With ωB97M-V/C-PCM//B3LYP-D4, we obtain for the aqueous-phase HF attack that cleaves the Hf–O bond of the Hf-silicate model cluster HfF3-OSi(OH)3 (3 additional explicit waters, etchant concentration 1 mol/L, via initial coordination of the entering group to the metal) (remark: this method missed its lab check; the change with temperature is unreliable; the metal has fewer neighbors than in many solids, so may react far more easily than its film; the metal may hold too few waters; ωB97M-V's barriers on metals are below measured ones; forms with a further bridge, which can be much lower, were left out) a decadic logarithm of the Eyring–Polanyi rate per bond in s⁻¹ at 80 °C with etchant at 1 mol dm⁻³ of 8.2.
Calculations on the aqueous cleavage of the Si-N bond of Si(NH2)2F-NHSiH3 (a cluster model of silicon nitride) by water (helped by HF) (3 further explicit waters, etchant at 1 mol/L, associative path) with LC-ωPBE-D3(BJ)/SMD//B3LYP-D4 (remark: this method missed its lab check; the change with temperature is unreliable; ωB97M-V's Si-N barriers are far below those from measured etch rates) yield a decadic logarithm of the Eyring–Polanyi rate per bond in s⁻¹ at 80 °C with etchant at 1 mol dm⁻³ of 7.0.
With LC-ωPBE-D3(BJ)/SMD//B3LYP-D4, we obtain for the aqueous cleavage of the Ge-H bond of GeH(GeH3)2-H (a cluster model of germanium) by two HF (adduct-free direct pathway, 1 M etchant as a preformed complex, 3 added explicit waters) (remark: this method missed its lab check; the change with temperature is unreliable; ωB97M-V's barriers for Ge and SiGe are far above those from measured etch rates) a log10 of the reaction rate per bond in 1/s from the Eyring equation at 80 °C with the preassociated etchant complex at 1 M of -9.8.
Calculations on the aqueous reaction of water with the Al2O3 model cluster Al(OH)F(H2O)-OAl(OH)2(H2O) that breaks the Al–O bond (hydrolyzed in pure water, 3 more waters included explicitly) with PBE0-D3(BJ)/SMD//B3LYP-D4 (remark: this method missed its lab check; the change with temperature is unreliable; the metal has fewer neighbors than in many solids, so may react far more easily than its film; the metal may hold too few waters; ωB97M-V's barriers on metals are below measured ones; forms with a further bridge, which can be much lower, were left out) yield a log10 of the per-bond transition state theory rate in s⁻¹ at 80 °C in pure H2O of 8.0 and a log10 of the per-bond transition state theory rate in s⁻¹ at 160 °C in pure H2O of 7.8.
Calculations on the aqueous cleavage of the Si-Si bond of Si(SiH3)(CH3)(OH)-SiH3 (a cluster model of silicon with carbon) by HF2⁻ (3 extra explicit H2O, [etchant] = 1 M, associative pathway) with PBE0-D3(BJ)/SMD//B3LYP-D4 (remark: this method missed its lab check; the change with temperature is unreliable) yield a decadic logarithm of the Eyring–Polanyi rate per bond in s⁻¹ at 80 °C with etchant at 1 mol dm⁻³ of 0.9.
Calculations on the aqueous oxidation of the Si-H bond of Si(SiH3)(SnH3)(OH)-H (a cluster model of SiGeSn) by peracetic acid (3 further explicit waters, etchant at 1 mol/L, multistep oxidation) with PBE0-D3(BJ)/SMD//B3LYP-D4 (remark: this method missed its lab check; the change with temperature is unreliable) yield a decadic logarithm of the Eyring–Polanyi rate per bond in s⁻¹ at 80 °C with etchant at 1 mol dm⁻³ of -2.5.
Calculations on the aqueous cleavage of the Sc-O bond of ScF2(H2O)-OSc(OH)2(H2O) (a cluster model of Sc2O3) by acid hydrolysis with H3O⁺ (3 further explicit waters, etchant at 1 mol/L, hydrolysis) with PBE0-D3(BJ)/SMD//B3LYP-D4 (remark: this method missed its lab check; the change with temperature is unreliable; the metal has fewer neighbors than in many solids, so may react far more easily than its film; the metal may hold too few waters; ωB97M-V's barriers on metals are below measured ones; forms with a further bridge, which can be much lower, were left out) yield a decadic logarithm of the Eyring–Polanyi rate per bond in s⁻¹ at 80 °C with etchant at 1 mol dm⁻³ of 6.0 and a decadic logarithm of the Eyring–Polanyi rate per bond in s⁻¹ at 160 °C with etchant at 1 mol dm⁻³ of 6.9.
Calculations on the wet-etch step in which aqueous H2F3⁻ cleaves the Ge-H bond of the Ge cluster model GeH(GeH3)2-H (direct mechanism with no adduct intermediate, 3 additional explicit waters, etchant concentration 1 mol/L) with ωB97M-V/C-PCM//B3LYP-D4 (remark: this method missed its lab check; the change with temperature is unreliable; ωB97M-V's barriers for Ge and SiGe are far above those from measured etch rates) yield a decadic logarithm of the Eyring–Polanyi rate per bond in s⁻¹ at 80 °C with etchant at 1 mol dm⁻³ of -9.7.
Calculations on the aqueous cleavage of the Ga-As bond of Ga(OH)2(H2O)-AsH2 (a cluster model of GaAs) by H2SO4 (3 further explicit waters, etchant at 1 mol/L, its parts already together, a path on which the metal first binds the new group) with PBE0-D3(BJ)/SMD//B3LYP-D4 (remark: this method missed its lab check; the change with temperature is unreliable; the metal has fewer neighbors than in many solids, so may react far more easily than its film; the metal may hold too few waters; ωB97M-V's barriers on metals are below measured ones) yield a log10 of the reaction rate per bond in 1/s from the Eyring equation at 80 °C with the preassociated etchant complex at 1 M of 3.1 and a log10 of the reaction rate per bond in 1/s from the Eyring equation at 160 °C with the preassociated etchant complex at 1 M of 4.8.
With LC-ωPBE-D3(BJ)/SMD//B3LYP-D4, we obtain for In–As bond scission in InCl2(H2O)-AsH2, a molecular model of InAs, via acidic hydrolysis with H3O⁺ in water (1 M etchant, +3 explicit H2O, hydrolytic cleavage) (remark: this method missed its lab check; the change with temperature is unreliable; the metal has fewer neighbors than in many solids, so may react far more easily than its film; the metal may hold too few waters; ωB97M-V's barriers on metals are below measured ones) a decadic logarithm of the Eyring–Polanyi rate per bond in s⁻¹ at 80 °C with etchant at 1 mol dm⁻³ of 2.2 and a decadic logarithm of the Eyring–Polanyi rate per bond in s⁻¹ at 160 °C with etchant at 1 mol dm⁻³ of 2.3.
Calculations on the hydrolytic cleavage in water of the germanium–hydrogen bond of germanium modeled as a Ge(GeH3)(OH)2–H cluster (+3 explicit H2O, pure H2O, associative) with LC-ωPBE-D3(BJ)/SMD//B3LYP-D4 (remark: this method missed its lab check; the change with temperature is unreliable; ωB97M-V's barriers for Ge and SiGe are far above those from measured etch rates) yield a log10 of the per-bond transition state theory rate in s⁻¹ at 80 °C in pure H2O of -10.9 and a log10 of the per-bond transition state theory rate in s⁻¹ at 160 °C in pure H2O of -8.2.
Calculations on H2PO4⁻-mediated Si–O bond scission in the SiO2 model cluster Si(OSiH3)3-OH in water (3 extra explicit H2O, [etchant] = 1 M, associative pathway) with ωB97M-V/C-PCM//B3LYP-D4 (remark: this method missed its lab check; the change with temperature is unreliable) yield a decadic logarithm of the Eyring–Polanyi rate per bond in s⁻¹ at 80 °C with etchant at 1 mol dm⁻³ of 4.1 and a decadic logarithm of the Eyring–Polanyi rate per bond in s⁻¹ at 160 °C with etchant at 1 mol dm⁻³ of 3.7.
Calculations on Al-O bond breaking by H3PO4(aq) in Al2O3 modeled as an AlF2(H2O)-OAl(OH)2(H2O) cluster (3 additional explicit waters, etchant concentration 1 mol/L, via initial coordination of the entering group to the metal) with PBE0-D3(BJ)/SMD//B3LYP-D4 (remark: this method missed its lab check; the change with temperature is unreliable; the metal has fewer neighbors than in many solids, so may react far more easily than its film; the metal may hold too few waters; ωB97M-V's barriers on metals are below measured ones; forms with a further bridge, which can be much lower, were left out) yield a decadic logarithm of the Eyring–Polanyi rate per bond in s⁻¹ at 80 °C with etchant at 1 mol dm⁻³ of 8.3 and a decadic logarithm of the Eyring–Polanyi rate per bond in s⁻¹ at 160 °C with etchant at 1 mol dm⁻³ of 9.1.
Calculations on F⁻-assisted hydrolysis of the Si–N bond in the silicon nitride cluster model Si(NHSiH3)3-NH2 in aqueous solution (3 extra explicit H2O, [etchant] = 1 M, associative pathway) with PBE0-D3(BJ)/SMD//B3LYP-D4 (remark: this method missed its lab check; the change with temperature is unreliable; ωB97M-V's Si-N barriers are far below those from measured etch rates) yield a decadic logarithm of the Eyring–Polanyi rate per bond in s⁻¹ at 80 °C with etchant at 1 mol dm⁻³ of -3.7.
Calculations on Si–H bond cleavage in SiH(SiH3)2-H (Si cluster model) by H2O in aqueous solution (no further explicit waters, etchant at 1 mol/L, direct path with no adduct) with DLPNO-CCSD(T)/CBS//B3LYP-D4 plus ωB97M-V/SMD solvation (remark: this method missed its lab check; the change with temperature is unreliable) yield a log10 of the per-bond transition state theory rate in s⁻¹ at 80 °C in pure H2O of -16.4 and a log10 of the per-bond transition state theory rate in s⁻¹ at 160 °C in pure H2O of -11.8.
With ωB97M-V/C-PCM//B3LYP-D4, we obtain for the aqueous oxidation of the Ge-Si bond of Ge(SiH3)(OH)2-SiH3 (a cluster model of SiGe) by Br2 (3 further explicit waters, etchant at 1 mol/L, one-step oxidation) (remark: this method missed its lab check; the change with temperature is unreliable; ωB97M-V's barriers for Ge and SiGe are far above those from measured etch rates) a decadic logarithm of the Eyring–Polanyi rate per bond in s⁻¹ at 80 °C with etchant at 1 mol dm⁻³ of -1.8.
Calculations on the aqueous cleavage of the Si-P bond of SiH2(OH)-PH2 (a cluster model of phosphorus-doped silicon) by F⁻ (3 further explicit waters, etchant at 1 mol/L, associative path) with r2SCAN-D4/SMD//B3LYP-D4 (remark: this method missed its lab check; the change with temperature is unreliable) yield a decadic logarithm of the Eyring–Polanyi rate per bond in s⁻¹ at 80 °C with etchant at 1 mol dm⁻³ of 5.7.
Calculations on the aqueous reaction of water with the SnO2 model cluster Sn(OH)3-OSn(OH)3 that breaks the Sn–O bond (hydrolyzed in pure water, 3 more waters included explicitly) with ωB97M-V/C-PCM//B3LYP-D4 (remark: this method missed its lab check; the change with temperature is unreliable; the metal has fewer neighbors than in many solids, so may react far more easily than its film; the metal may hold too few waters; ωB97M-V's barriers on metals are below measured ones; forms with a further bridge, which can be much lower, were left out) yield a log10 of the per-bond transition state theory rate in s⁻¹ at 80 °C in pure H2O of 5.1 and a log10 of the per-bond transition state theory rate in s⁻¹ at 160 °C in pure H2O of 6.5.
With PBE0-D3(BJ)/SMD//B3LYP-D4, we obtain for the aqueous cleavage of the Si-N bond of Si(NHSiH3)2(OH)-NHSiH3 (a cluster model of silicon nitride) by water (helped by NH4⁺) (3 extra explicit H2O, [etchant] = 1 M, associative pathway) (remark: this method missed its lab check; the change with temperature is unreliable; ωB97M-V's Si-N barriers are far below those from measured etch rates) a decadic logarithm of the Eyring–Polanyi rate per bond in s⁻¹ at 80 °C with etchant at 1 mol dm⁻³ of -1.9.
With r2SCAN-D4/SMD//B3LYP-D4, we obtain for the H3PO4-assisted Si-O hydrolysis step in aqueous etching of SiO2 (modeled by the Si(OH)3-OSiF3 cluster) (3 extra explicit H2O, [etchant] = 1 M, associative pathway) (remark: this method missed its lab check; the change with temperature is unreliable) a decadic logarithm of the Eyring–Polanyi rate per bond in s⁻¹ at 80 °C with etchant at 1 mol dm⁻³ of 0.9 and a decadic logarithm of the Eyring–Polanyi rate per bond in s⁻¹ at 160 °C with etchant at 1 mol dm⁻³ of 0.9.
With r2SCAN-D4/SMD//B3LYP-D4, we obtain for the aqueous oxidation of the Si-Si bond of Si(OH)3-SiH3 (a cluster model of silicon) by peracetic acid with HF (3 further explicit waters, etchant at 1 mol/L, its parts already together, multistep oxidation) (remark: this method missed its lab check; the change with temperature is unreliable) a log10 of the reaction rate per bond in 1/s from the Eyring equation at 80 °C with the preassociated etchant complex at 1 M of 2.8.
With LC-ωPBE-D3(BJ)/SMD//B3LYP-D4, we obtain for the aqueous cleavage of the Si-Si bond of Si(OSiH3)(SiH3)(OH)-SiH3 (a cluster model of silicon with oxygen) by HF2⁻ (3 further explicit waters, etchant at 1 mol/L, associative path) (remark: this method missed its lab check; the change with temperature is unreliable) a decadic logarithm of the Eyring–Polanyi rate per bond in s⁻¹ at 80 °C with etchant at 1 mol dm⁻³ of 0.7.
With r2SCAN-D4/SMD//B3LYP-D4, we obtain for Si nitride Si-N bond cleavage by H2PO4⁻ (Si(NH2)3-NH2 cluster, aqueous phase) (3 extra explicit H2O, [etchant] = 1 M, associative pathway) (remark: this method missed its lab check; the change with temperature is unreliable; ωB97M-V's Si-N barriers are far below those from measured etch rates) a decadic logarithm of the Eyring–Polanyi rate per bond in s⁻¹ at 80 °C with etchant at 1 mol dm⁻³ of 7.6 and a decadic logarithm of the Eyring–Polanyi rate per bond in s⁻¹ at 160 °C with etchant at 1 mol dm⁻³ of 6.8.
Calculations on the aqueous cleavage of the In-As bond of In(OH)2(H2O)-AsH2 (a cluster model of InAs) by HF (3 further explicit waters, etchant at 1 mol/L, a path on which the metal first binds the new group) with ωB97M-V/C-PCM//B3LYP-D4 (remark: this method missed its lab check; the change with temperature is unreliable; the metal has fewer neighbors than in many solids, so may react far more easily than its film; the metal may hold too few waters; ωB97M-V's barriers on metals are below measured ones) yield a decadic logarithm of the Eyring–Polanyi rate per bond in s⁻¹ at 80 °C with etchant at 1 mol dm⁻³ of -2.4.
Calculations on the aqueous cleavage of the Ge-Ge bond of GeF3-GeH3 (a cluster model of germanium) by water (3 further explicit waters, in pure water, associative path) with ωB97M-V/C-PCM//B3LYP-D4 (remark: this method missed its lab check; the change with temperature is unreliable; ωB97M-V's barriers for Ge and SiGe are far above those from measured etch rates) yield a log10 of the per-bond transition state theory rate in s⁻¹ at 80 °C in pure H2O of -17.6 and a log10 of the per-bond transition state theory rate in s⁻¹ at 160 °C in pure H2O of -13.7.
With PBE0-D3(BJ)/SMD//B3LYP-D4, we obtain for the aqueous cleavage of the As-O bond of As(OH)2-OAs(OH)2 (a cluster model of the native oxide of a III-V compound of As) by water (+3 explicit H2O, pure H2O, associative) (remark: this method missed its lab check; the change with temperature is unreliable) a log10 of the per-bond transition state theory rate in s⁻¹ at 80 °C in pure H2O of 0.1 and a log10 of the per-bond transition state theory rate in s⁻¹ at 160 °C in pure H2O of 1.1.
With ωB97M-V/C-PCM//B3LYP-D4, we obtain for the splitting of the Si–Si linkage in Si(SiH3)(OH)2-SiH3 (a molecular model of silicon) by the combined action of two HF in water (3 additional explicit water molecules, 1 M preassociated etchant, associative pathway) (remark: this method missed its lab check; the change with temperature is unreliable) a log10 of the reaction rate per bond in 1/s from the Eyring equation at 80 °C with the preassociated etchant complex at 1 M of -1.3.
Calculations on the aqueous oxidation of the Si-Ge bond of SiH(GeH3)2-GeH3 (a cluster model of SiGe) by peracetic acid (3 further explicit waters, etchant at 1 mol/L, multistep oxidation) with ωB97M-V/C-PCM//B3LYP-D4 (remark: this method missed its lab check; the change with temperature is unreliable; ωB97M-V's barriers for Ge and SiGe are far above those from measured etch rates) yield a decadic logarithm of the Eyring–Polanyi rate per bond in s⁻¹ at 80 °C with etchant at 1 mol dm⁻³ of -8.2.
With r2SCAN-D4/SMD//B3LYP-D4, we obtain for the aqueous cleavage of the Si-O bond of Si(CH3)(OH)2-OSiH3 (a cluster model of a low-k organosilicate) by OH⁻ (3 further explicit waters, etchant at 1 mol/L, associative path) (remark: this method missed its lab check; the change with temperature is unreliable) a decadic logarithm of the Eyring–Polanyi rate per bond in s⁻¹ at 80 °C with etchant at 1 mol dm⁻³ of 3.2.
With DLPNO-CCSD(T)/CBS//B3LYP-D4 plus ωB97M-V/SMD solvation, we obtain for F⁻-induced Si–O bond scission in the SiO2 model cluster Si(OSiH3)2F-OSiH3 in water (3 extra explicit H2O, [etchant] = 1 M, associative pathway) (remark: this method missed its lab check; the change with temperature is unreliable) a decadic logarithm of the Eyring–Polanyi rate per bond in s⁻¹ at 80 °C with etchant at 1 mol dm⁻³ of -4.2.
Calculations on the aqueous cleavage of the Si-F bond of Si(SiH3)3-F (a cluster model of silicon after a halogen's etch) by water (helped by NH3) (3 further explicit waters, etchant at 1 mol/L, associative path) with LC-ωPBE-D3(BJ)/SMD//B3LYP-D4 (remark: this method missed its lab check; the change with temperature is unreliable) yield a decadic logarithm of the Eyring–Polanyi rate per bond in s⁻¹ at 80 °C with etchant at 1 mol dm⁻³ of 6.2.
Calculations on rupture of the In–O bond of In(OH)2(H2O)-OIn(OH)2(H2O) (a molecular model of In2O3) on attack by acetic acid in water (3 additional explicit waters, etchant concentration 1 mol/L, via initial coordination of the entering group to the metal) with LC-ωPBE-D3(BJ)/SMD//B3LYP-D4 (remark: this method missed its lab check; the change with temperature is unreliable; the metal has fewer neighbors than in many solids, so may react far more easily than its film; the metal may hold too few waters; ωB97M-V's barriers on metals are below measured ones; forms with a further bridge, which can be much lower, were left out) yield a decadic logarithm of the Eyring–Polanyi rate per bond in s⁻¹ at 80 °C with etchant at 1 mol dm⁻³ of 6.7.